Calculated properties

- [MoO2(HPO4)(H2PO4)(OH)(H2O)]²⁻ in aqueous solution, octahedral, singlet, ligand bound by 2 phosphoryl O, protonated at phosphoryl O ×3; ligand, in any protonation state: phosphate: B3LYP-D4/C-PCM with 12 explicit outer waters mean bond length from Mo to the ligand's phosphoryl O 2.091 Å, mean bond length from Mo to oxo 1.703 Å, mean bond length from Mo to hydroxide 1.966 Å, mean bond length from Mo to water 2.400 Å, number of hydrogen bonds donated to the outer waters 3, number of hydrogen bonds accepted from the outer waters 11